tetragonal V5Mo4 in I4/mmm, (110) facet, 19.3 Å thick layer by PBEsol → work function 4.77 eV
BaAuAl2Ge in I4mm, (100) surface, 6.6 Å film by SOGGA → work function 3.50 eV
tetragonal BaFeCoP2 in I-4m2, (100) facet, 3.7 Å thick layer by HSE06 (remark: doubtful) → work function 3.91 eV
MgSc4Al5 in P4/mmm, (110) surface, 8.9 Å film by HSE06 → work function 3.68 eV
Ba2Sr7, (10-11) slab, roughly 10 Å in thickness, corresponding to a {811} face of the cubic parent by r2SCAN → work function 2.48 eV
RuIrCo3, (010) slab, approximately 7 Å thick, indexed in the unit cell of the ordered structure by r2SCAN (remark: doubtful) → work function 4.66 eV
LaPd4Sn6, (001) slab, ≈10-Å-thick layer with the outermost Sn substituted by Pb, indices in the ordered crystal's lattice basis by r2SCAN → work function 4.10 eV
Sc2ZrIn, (100) slab, t_film ≈ 13 Å, surface ∥ parent {110}_tet, Li replacing the outermost Sc by HISS → work function 3.31 eV